DFT results

Compound; Symmetry; Case; Theory; Result
U4Al7Si5; I4/mmm; (101) surface, ending in half a plane of Al2Si2 over U2Al; r²SCAN; "displacement of surface aluminum atoms away from the middle of the slab -0.10 Å; displacement of surface silicon atoms away from the middle of the slab -0.43 Å"
LiSbF6; R-3; (0001) surface, ending in half a plane of Li over 3 F; r²SCAN; displacement of surface lithium atoms away from the middle of the slab -0.71 Å
tungsten iron boride (WFeB); #62; (001) slab, Fe-terminated, with B beneath; r²SCAN; displacement of surface iron atoms away from the middle of the slab 0.03 Å
Zr₆Pd₇Al₁₆ intermetallic; #225; (100) slab, terminated by a half-occupied layer of Pd, with Zr beneath; r²SCAN; displacement of surface palladium atoms away from the middle of the slab -0.38 Å